elementary step SiH2CH3* + * → CH3* + SiH2* on tetragonal MoSi2(112) with Si termination by harmonic transition-state theory on rev-vdW-DF2 (remark: this method missed its lab check on barriers; only an estimate, as no saddle converged) -> log10 of the forward rate coefficient in s⁻¹ at 200 °C 2.9, log10 of the forward rate coefficient in s⁻¹ at 300 °C 4.5, log10 of the forward rate coefficient in s⁻¹ at 400 °C 5.7, log10 of the reverse rate coefficient in s⁻¹ per surface site at 300 °C, for unit coverages of the reacting species 1.7
elementary step CH2CN* + * → CH2* + CN* on Si-terminated NiSi2(111) by harmonic transition-state theory on rev-vdW-DF2 (remark: this method missed its lab check on barriers) -> log10 of the forward rate coefficient in s⁻¹ at 200 °C -4.5, log10 of the forward rate coefficient in s⁻¹ at 300 °C -1.5, log10 of the forward rate coefficient in s⁻¹ at 400 °C 0.6, log10 of the reverse rate coefficient in s⁻¹ per surface site at 300 °C, for unit coverages of the reacting species 3.0
the reaction RhCl(CO)2* + Al* → Rh(CO)2* + AlCl* on Al/Rh-terminated RhAl(110) by harmonic transition-state theory on optB88-vdW//rev-vdW-DF2 (remark: the same calculation in rev-vdW-DF2 missed its lab check on barriers; close to its periodic image, so may depend on the cell's size) -> base-10 logarithm of the per-site forward rate constant in s⁻¹ at 200 °C and unit coverages 10.8, base-10 logarithm of the per-site forward rate constant in s⁻¹ at 300 °C and unit coverages 11.3, base-10 logarithm of the per-site forward rate constant in s⁻¹ at 400 °C and unit coverages 11.6, log10 of the reverse rate coefficient in s⁻¹ per surface site at 300 °C, for unit coverages of the reacting species -3.1
surface reaction NH2NH_ads → NH2N_ads + H_ads on single-crystal Cu(111) by harmonic transition-state theory on r²SCAN+rVV10//rev-vdW-DF2 (remark: the same calculation in rev-vdW-DF2 missed its lab check on barriers) -> log10 of the forward rate coefficient in s⁻¹ at 200 °C -0.4, log10 of the forward rate coefficient in s⁻¹ at 300 °C 2.2, log10 of the forward rate coefficient in s⁻¹ at 400 °C 4.1, log10 of the reverse rate coefficient in s⁻¹ per surface site at 300 °C, for unit coverages of the reacting species 5.1
reaction Al(EtCp)Cl* → AlCl* + (EtCp)* on Al/Co-terminated CoAl(110) by harmonic transition-state theory on optB88-vdW//rev-vdW-DF2 (remark: the same calculation in rev-vdW-DF2 missed its lab check on barriers) -> log10 of the forward rate coefficient in s⁻¹ at 200 °C 8.2, log10 of the forward rate coefficient in s⁻¹ at 300 °C 9.1, log10 of the forward rate coefficient in s⁻¹ at 400 °C 9.7, log10 of the reverse rate coefficient in s⁻¹ per surface site at 300 °C, for unit coverages of the reacting species 8.5
reaction Al(CH3)2(Cp)* → Al(CH3)2* + (Cp)* on Al-terminated Al3Ta(110) by harmonic transition-state theory on r²SCAN+rVV10//rev-vdW-DF2 (remark: the same calculation in rev-vdW-DF2 missed its lab check on barriers; the barrier may be far too high, as the path may not begin at the reactant's lowest pose) -> log10 of the forward rate coefficient in s⁻¹ at 200 °C 8.8, log10 of the forward rate coefficient in s⁻¹ at 300 °C 9.7, log10 of the forward rate coefficient in s⁻¹ at 400 °C 10.3, log10 of the reverse rate coefficient in s⁻¹ per surface site at 300 °C, for unit coverages of the reacting species 9.7, log10 γ at 300 °C, γ = reaction probability per gas-surface collision 0.0
surface reaction MoHO2F_ads → MoO2F_ads + H_ads on single-crystal Mo(110) by harmonic transition-state theory on rev-vdW-DF2 (remark: this method missed its lab check on barriers) -> log10 of the forward rate coefficient in s⁻¹ at 200 °C 11.7, log10 of the forward rate coefficient in s⁻¹ at 300 °C 12.0, log10 of the forward rate coefficient in s⁻¹ at 400 °C 12.2, log10 of the reverse rate coefficient in s⁻¹ per surface site at 300 °C, for unit coverages of the reacting species 9.9
step from cyclo[C(CHCH2)CHCHCHCHCH]* and O* (initial state) to cyclo[C(CHCH)CHCHCHCHCH]* and OH* (final state) on the Ru(10-15) facet by harmonic transition-state theory on RPBE//rev-vdW-DF2 -> base-10 logarithm of the per-site forward rate constant in s⁻¹ at 200 °C and unit coverages -6.0, base-10 logarithm of the per-site forward rate constant in s⁻¹ at 300 °C and unit coverages -2.8, base-10 logarithm of the per-site forward rate constant in s⁻¹ at 400 °C and unit coverages -0.5, log10 of the reverse rate coefficient in s⁻¹ per surface site at 300 °C, for unit coverages of the reacting species 1.1
the reaction SiFCH3* → SiCH3* + F* on Si-terminated tetragonal WSi2(112) by harmonic transition-state theory on RPBE//rev-vdW-DF2 (remark: the surface itself rearranges) -> log10 of the forward rate coefficient in s⁻¹ at 200 °C 5.4, log10 of the forward rate coefficient in s⁻¹ at 300 °C 6.6, log10 of the forward rate coefficient in s⁻¹ at 400 °C 7.5
surface reaction CH3CHCHC(CH3)O_ads → CH3CCHC(CH3)O_ads + H_ads on NiAl(110), Al/Ni termination by harmonic transition-state theory on optB88-vdW//rev-vdW-DF2 (remark: the same calculation in rev-vdW-DF2 missed its lab check on barriers) -> log10 of the forward rate coefficient in s⁻¹ at 200 °C 5.3, log10 of the forward rate coefficient in s⁻¹ at 300 °C 6.7, log10 of the forward rate coefficient in s⁻¹ at 400 °C 7.8, log10 of the reverse rate coefficient in s⁻¹ per surface site at 300 °C, for unit coverages of the reacting species 8.6, log10 γ at 300 °C, γ = reaction probability per gas-surface collision -1.3
fragmentation SiCl2CH3(a) → CH3(a) + SiCl2(a) on (210)-oriented TiSi with silicon termination (axis convention b < c < a) by harmonic transition-state theory on optB88-vdW//rev-vdW-DF2 (remark: the same calculation in rev-vdW-DF2 missed its lab check on barriers) -> log10 of the forward rate coefficient in s⁻¹ at 200 °C -0.9, log10 of the forward rate coefficient in s⁻¹ at 300 °C 1.6, log10 of the forward rate coefficient in s⁻¹ at 400 °C 3.3, log10 of the reverse rate coefficient in s⁻¹ per surface site at 300 °C, for unit coverages of the reacting species 8.5
the reaction CH3NCH2CHN(CH3)CH3* → CH3NCH2CHN(CH2)CH3* + H* on Ni/Si-terminated NiSi(111) by harmonic transition-state theory on RPBE//rev-vdW-DF2 -> log10 of the forward rate coefficient in s⁻¹ at 200 °C 5.0, log10 of the forward rate coefficient in s⁻¹ at 300 °C 6.6, log10 of the forward rate coefficient in s⁻¹ at 400 °C 7.7, log10 of the reverse rate coefficient in s⁻¹ per surface site at 300 °C, for unit coverages of the reacting species 3.8
elementary step AlH(CH3)Cl* + * → AlHCl* + CH3* on Al-terminated Al3Ti(110) by harmonic transition-state theory on optB88-vdW//rev-vdW-DF2 (remark: the same calculation in rev-vdW-DF2 missed its lab check on barriers; the saddle is mainly another motion than the bond's breaking) -> log10 of the forward rate coefficient in s⁻¹ at 200 °C 7.0, log10 of the forward rate coefficient in s⁻¹ at 300 °C 8.0, log10 of the forward rate coefficient in s⁻¹ at 400 °C 8.7, log10 of the reverse rate coefficient in s⁻¹ per surface site at 300 °C, for unit coverages of the reacting species 11.1, log10 γ at 300 °C, γ = reaction probability per gas-surface collision 0.0
TiNCl* dissociation into TiCl* and N* on the N/Ti-terminated TiN(100) surface by harmonic transition-state theory on optB88-vdW//rev-vdW-DF2 (remark: the same calculation in rev-vdW-DF2 missed its lab check on barriers) -> log10 of the forward rate coefficient in s⁻¹ at 200 °C -23.2, log10 of the forward rate coefficient in s⁻¹ at 300 °C -17.0, log10 of the forward rate coefficient in s⁻¹ at 400 °C -12.5, log10 of the reverse rate coefficient in s⁻¹ per surface site at 300 °C, for unit coverages of the reacting species 9.7
reaction NiO(dmap)* → NiO* + dmap* on Ni(111), dmap: 1-dimethylamino-2-propoxide by harmonic transition-state theory on r²SCAN+rVV10//rev-vdW-DF2 (remark: the same calculation in rev-vdW-DF2 missed its lab check on barriers; the saddle has no imaginary mode on a rigid slab; DFT didn't follow the whole path) -> log10 of the forward rate coefficient in s⁻¹ at 200 °C 0.2, log10 of the forward rate coefficient in s⁻¹ at 300 °C 2.4, log10 of the forward rate coefficient in s⁻¹ at 400 °C 3.9, log10 of the reverse rate coefficient in s⁻¹ per surface site at 300 °C, for unit coverages of the reacting species 7.0
SiH3CH3* → CH3* + SiH3* on Si-terminated RhSi(011) (MnP type, lattice parameters b < a < c) by harmonic transition-state theory on rev-vdW-DF2 (remark: this method missed its lab check on barriers) -> log10 of the forward rate coefficient in s⁻¹ at 200 °C -7.0, log10 of the forward rate coefficient in s⁻¹ at 300 °C -3.6, log10 of the forward rate coefficient in s⁻¹ at 400 °C -1.1, log10 of the reverse rate coefficient in s⁻¹ per surface site at 300 °C, for unit coverages of the reacting species -12.4, log10 γ at 300 °C, γ = reaction probability per gas-surface collision -15.1
hydrogen loss from adsorbed CH3NH (CH3NH* → CH2NH* + H*) on the Si/Ti-terminated C54-TiSi2(131) slab with bulk axes a < b < c by harmonic transition-state theory on RPBE//rev-vdW-DF2 (remark: the barrier may be too low, as DFT didn't follow the whole path) -> log10 of the forward rate coefficient in s⁻¹ at 200 °C 1.1, log10 of the forward rate coefficient in s⁻¹ at 300 °C 3.1, log10 of the forward rate coefficient in s⁻¹ at 400 °C 4.5, log10 of the reverse rate coefficient in s⁻¹ per surface site at 300 °C, for unit coverages of the reacting species 6.0
surface reaction CCHCHCCHO_ads → CCHCHCCO_ads + H_ads on single-crystal Rh(211) by harmonic transition-state theory on rev-vdW-DF2 (remark: this method missed its lab check on barriers) -> log10 of the forward rate coefficient in s⁻¹ at 200 °C 6.0, log10 of the forward rate coefficient in s⁻¹ at 300 °C 7.3, log10 of the forward rate coefficient in s⁻¹ at 400 °C 8.2, log10 of the reverse rate coefficient in s⁻¹ per surface site at 300 °C, for unit coverages of the reacting species 4.8
the reaction CH3NCH2* → CH3NCH* + H* on Al/Ir-terminated IrAl(110) by harmonic transition-state theory on rev-vdW-DF2 (remark: this method missed its lab check on barriers; the saddle has no imaginary mode on a rigid slab) -> log10 of the forward rate coefficient in s⁻¹ at 200 °C 8.7, log10 of the forward rate coefficient in s⁻¹ at 300 °C 9.4, log10 of the forward rate coefficient in s⁻¹ at 400 °C 10.0, log10 of the reverse rate coefficient in s⁻¹ per surface site at 300 °C, for unit coverages of the reacting species 3.9, log10 γ at 300 °C, γ = reaction probability per gas-surface collision 0.0
the reaction Zr(N(CH3)2)2(Cp)* → Zr(N(CH3)2)(Cp)* + N(CH3)2* on Si-terminated ZrSi2(021) (axes c < a < b) by harmonic transition-state theory on r²SCAN+rVV10//rev-vdW-DF2 (remark: the same calculation in rev-vdW-DF2 missed its lab check on barriers; the barrier may be far too high, as the path may not begin at the reactant's lowest pose) -> log10 of the forward rate coefficient in s⁻¹ at 200 °C 10.7, log10 of the forward rate coefficient in s⁻¹ at 300 °C 11.2, log10 of the forward rate coefficient in s⁻¹ at 400 °C 11.5, log10 of the reverse rate coefficient in s⁻¹ per surface site at 300 °C, for unit coverages of the reacting species 2.6
the reaction Si2Cl6* → SiCl2SiCl3* + Cl* on Si-terminated PtSi(011) (axes b < a < c) by harmonic transition-state theory on rev-vdW-DF2 (remark: this method missed its lab check on barriers) -> log10 of the forward rate coefficient in s⁻¹ at 200 °C 8.0, log10 of the forward rate coefficient in s⁻¹ at 300 °C 8.7, log10 of the forward rate coefficient in s⁻¹ at 400 °C 9.2, log10 of the reverse rate coefficient in s⁻¹ per surface site at 300 °C, for unit coverages of the reacting species -4.7, log10 γ at 300 °C, γ = reaction probability per gas-surface collision -4.2
step in which adsorbed C2H5 and adsorbed O react to give adsorbed CH3CH and adsorbed OH on Ir(211) by harmonic transition-state theory on RPBE//rev-vdW-DF2 -> base-10 logarithm of the per-site forward rate constant in s⁻¹ at 200 °C and unit coverages -1.1, base-10 logarithm of the per-site forward rate constant in s⁻¹ at 300 °C and unit coverages 1.4, base-10 logarithm of the per-site forward rate constant in s⁻¹ at 400 °C and unit coverages 3.3, log10 of the reverse rate coefficient in s⁻¹ per surface site at 300 °C, for unit coverages of the reacting species -0.8
the reaction SiCl2N(CH3)2* → SiClN(CH3)2* + Cl* on Si-terminated IrSi(011) (axes b < a < c) by harmonic transition-state theory on rev-vdW-DF2 (remark: this method missed its lab check on barriers) -> log10 of the forward rate coefficient in s⁻¹ at 200 °C 10.0, log10 of the forward rate coefficient in s⁻¹ at 300 °C 10.5, log10 of the forward rate coefficient in s⁻¹ at 400 °C 10.8, log10 of the reverse rate coefficient in s⁻¹ per surface site at 300 °C, for unit coverages of the reacting species 5.6
elementary step MoNI2* → MoI2* + N* over Mo/N-terminated β-Mo2N(001) by harmonic transition-state theory on rev-vdW-DF2 (remark: this method missed its lab check on barriers; only an estimate, as no saddle converged) -> log10 of the forward rate coefficient in s⁻¹ at 200 °C -0.6, log10 of the forward rate coefficient in s⁻¹ at 300 °C 1.6, log10 of the forward rate coefficient in s⁻¹ at 400 °C 3.1